PBEsol on HSE06 geometries run on wurtzite GaN [P63mc], Ag on Ga's site, charge +1, spin 3/2, about C3v symmetry, nucleus: Ga with 4 N at 1.93 to 1.95 Å, 3.24 Å from the atom with the most spin, mean of 6 alike (remark: the isotropic part lacks core polarization) finished: A_iso(⁶⁹Ga) = -17.3 MHz, dipolar hyperfine coupling T(⁶⁹Ga) (A∥ = A_iso + 2T) = 0.90 MHz